Simulation summary

ordered W0.25Mo0.75(0001) surface (#166), 3.7-Å-thick slab by PET-OMat-S (machine-learned potential) → surface energy γ 2.99 J/m²
GaAlSb2 (R3m), (11-20) surface, 4.3 Å film by PET-OMAD-S+D3(BJ) (machine-learned potential) → surface energy γ 0.73 J/m²
zincblende GaAs(110) surface, 6.1-Å-thick slab by DFT (PBEsol) (remark: doubtful: it includes the strain energy of another functional's geometry) → surface energy γ 0.75 J/m²; vs experiment: surface energy 0.86 J/m² (zinc-blende, (110) face)
TiRuSi (Pnma), (001) surface, 10.9 Å film by PET-OMat-S (machine-learned potential) → surface energy γ 2.23 J/m²